| Crystal | Symmetry | System | Functional | Remark | Result |
|---|---|---|---|---|---|
| orthorhombic Mg3ZnO4 | Imm2, #44 | neutral zinc-site vacancy (V(Zn)), 32-site supercell | PBEsol | doubtful: the moment doesn't fit the electron count, so bands are partly filled on this k-mesh | net magnetic moment of the simulation cell (spin only) 1.852 μ_B; largest local magnetic moment (spin contribution) 0.243 μ_B |
| monoclinic Cr5S8 | C2/m, #12 | - | rMS-RPBEl | not the ground state | electronic DOS in a window of about ±0.4 eV centered on the Fermi energy 0.305 states/eV per atom; spin polarization near the Fermi level 53.74 %; largest local magnetic moment (spin contribution) 2.786 μ_B |
| Ag2BrCl3 | Pm | sheet, 1 layer | r2SCAN+D3(BJ) | doubtful | work function Φ 7.06 eV |
| tetragonal Nb3MoRu2 | P4/mmm, #123 | - | PBEsol | - | min. optical phonon freq. at Γ (imag. as negative) 90.52 1/cm |
| (001)-oriented orthorhombic SrCa2Te3 surface | Immm, #71 | 13.6 Å thick | r2SCAN+D3(BJ) | - | surface formation energy 0.84 J/m^2 |
| (001)-oriented tetragonal TiVGe surface | P4/nmm, #129 | 21.0 Å thick | r2SCAN+D3(BJ) | - | surface formation energy 2.41 J/m^2 |
| rhombohedral In4Te2SeS | R3m, #160 | silicon-on-indium substitution (Si(In)) (site 1 of 4), 1 out of 16 | PBEsol+D3(BJ) | doubtful: it includes the strain energy of another functional's geometry | substitution energy 1.34 eV |
| Y5Ge3 | P63/mcm | Zn substituting for Ge, 1 in 12 | PBEsol | - | electronic DOS in a window of about ±0.4 eV centered on the Fermi energy 0.717 states/eV per atom |
| (010)-oriented monoclinic Y2IrNi surface | P2_1/m, #11 | 8.1 Å thick | r2SCAN+rVV10 | - | electronic DOS in a window of about ±0.2 eV centered on the Fermi energy 0.622 states/eV per atom |
| tetragonal BaCuSi | P4/nmm, #129 | - | r2SCAN+SOC | - | electronic DOS in a window of about ±0.2 eV centered on the Fermi energy 0.484 states/eV per atom |
| orthorhombic Cd8SSe2Te5 | Pmm2, #25 | neutral cadmium-site vacancy (V(Cd)) (next to 2 Se and 2 Te), 32-site supercell | r2SCAN | - | mean outward NN displacement Δr around the defect -0.256 angstrom; maximum atomic displacement in the host lattice 0.418 angstrom |
| hexagonal YZr11 | P6/mmm, #191 | dysprosium-on-yttrium substitution (Dy(Y)), 1 out of 4 | PBEsol | - | electronic DOS in a window of about ±0.4 eV centered on the Fermi energy 1.353 states/eV per atom; spin polarization near the Fermi level -6.74 %; net magnetic moment of the simulation cell (spin only) 4.734 μ_B; largest local magnetic moment (spin contribution) 4.791 μ_B |
| tetragonal Ba4Mg5Y | P4/mmm, #123 | - | PET-OMat-S (machine-learned potential) | - | min. optical phonon freq. at Γ (imag. as negative) 34.22 1/cm |
| (10-10)-oriented hexagonal Ca2RhIn3 surface | P6_3/mmc, #194 | 15.3 Å thick | r2SCAN | - | surface formation energy 0.76 J/m^2 |
| orthorhombic La2Cu4GeSbP2 | I2_12_12_1, #24 | - | HSE06 | - | V/N 18.5 A^3/atom |
| hexagonal BaCaAs2 | P-6m2, #187 | - | PET-OMAD-S (machine-learned potential) | - | V/N 30.4 A^3/atom |
| cubic Mg4Pt4Zn3In | P-43m, #215 | - | HISS | doubtful | electronic DOS in a window of about ±0.4 eV centered on the Fermi energy 0.335 states/eV per atom; energy relative to the composition-weighted average of MgPtIn and MgPtZn in their F-43m forms 20.26 meV per atom |
| CoNi3B4 | Pm | - | r2SCAN | - | V/N 7.8 A^3/atom |
| hexagonal NbPtCu | P-6m2, #187 | neutral platinum-site vacancy (V(Pt)), 36-atom supercell, elemental reference states | optPBE-vdW | doubtful: it includes the strain energy of another functional's geometry | defect formation enthalpy ΔH_f 1.53 eV |
| Co3AgCu3 | R3m | - | PBEsol | - | net magnetization 0.70 Bohr magnetons per atom |
| tetragonal Ca2AgCu3Sn4 | P-4m2, #115 | neutral calcium-site vacancy (V(Ca)), 30-atom supercell, elemental reference states | HSE06 | doubtful: it includes the strain energy of another functional's geometry | defect formation enthalpy ΔH_f 3.23 eV |
| (11-20)-oriented trigonal VHfNbC3 surface | P3m1, #156 | 7.8 Å thick | MACE-MPA-0 (machine-learned potential) | - | surface formation energy 2.50 J/m^2 |
| tetragonal CaMnFeSi2 | I-4m2, #119 | germanium-on-silicon substitution (Ge(Si)), 10% Ge doping | HSE06 | - | electronic DOS in a window of about ±0.4 eV centered on the Fermi energy 0.340 states/eV per atom; spin polarization near the Fermi level -18.47 %; net magnetic moment of the simulation cell (spin only) 34.97 μ_B; largest local magnetic moment (spin contribution) 4.054 μ_B |
| (110)-oriented tetragonal Ti2WRh surface | P4/mmm, #123 | 6.6 Å thick | HSE03 | - | electronic DOS in a window of about ±0.2 eV centered on the Fermi energy 1.014 states/eV per atom |
| trigonal MgTlO6I | P312, #149 | - | optPBE-vdW | - | theoretical energy gap 0.47 eV |
| rhombohedral Ca2SnBiO6 | R3, #146 | neutral tin-on-calcium antisite defect (Sn(Ca)) (site 1 of 2), 30-site supercell | r2SCAN | doubtful: the average over energy may be far from the value at the Fermi level itself, and can even change the other way | electronic DOS in a window of about ±0.4 eV centered on the Fermi energy 0.085 states/eV per atom |
| Fe3PdNi6 | P21/m | (010) surface, 8.1 Å film | PBEsol | - | average nearest-neighbor distance 2.424 angstrom; film thickness measured between the outermost atomic centers 6.466 angstrom; min. internuclear distance 2.396 angstrom |
| orthorhombic ZnV2O6 (zinc metavanadate) | Amm2, #38 | (110) face, 7.4 Å thick | OFR2 | - | electron affinity 5.37 eV |
| (11-20)-oriented rhombohedral V3Cr4 surface | R3m, #160 | 4.0 Å thick | r2SCAN+rVV10 | - | work function Φ 4.71 eV |
| (100)-oriented orthorhombic TiIn surface | Pmma, #51 | 9.7 Å thick | LDA | - | work function Φ 4.20 eV |
| Ag3GaAl2 | Pmmn | (010) surface, 8.7 Å film | HSE06 | - | theoretical energy gap 0.00 eV |
| cubic NbRh3 | Pm-3m, #221 | platinum-on-rhodium substitution (Pt(Rh)), 16.7% Pt doping | HSE06 | - | electronic DOS in a window of about ±0.4 eV centered on the Fermi energy 0.444 states/eV per atom |